When interstitial copper in zincblende Ge0.5Si0.5 (ordered structure, +1 charge state) is calculated with DFT-r2SCAN, the Cu-Si bond length (4 nearest Si atoms) is 2.46 Å and the Cu-Ge bond length (6 nearest Ge atoms) is 2.81 Å. When a copper substitutional in diamond cubic Si (Fd-3m) (net charge -1 e) is calculated with DFT-r2SCAN (remark: rough, as its electronic state depends on the k-points), the nearest-neighbor Cu–Si distance is 2.27 Å, the Cu–Si distance (2nd to 3rd nearest Si atoms) is 2.28 Å and the Cu–Si distance (4th nearest Si atom) is 2.30 Å.